Calculated properties

Formula	System	Method	Remark	Lowest-energy charge state when the Fermi level lies at the monolayer MoS₂ valence-band edge [e]	Most stable charge state for E_F at the CBM of single-layer MoS₂ [e]
S substituting for O near the interface of amorphous Al₂O₃ on single-layer MoS₂	distance to interface 1 = 6.6 Å, in a-Al₂O₃, Al coordination number 3	HISS	one site in one model; shallow levels aren't counted; includes a wider rearrangement of the stack	2	0.00